## bare TiN(100), reaction CF3COOH → O2CCF3* + H* (with the H going to the surface's N), 1.16 nm² cell, gas at 10 Pa
transition-state theory on rev-vdW-DF2//r2SCAN+rVV10 results
remark: this method missed its lab check on sticking probabilities; no saddle was found
log10 of the forward rate per site in s⁻¹, ignoring the reverse reaction (250 °C): 4.3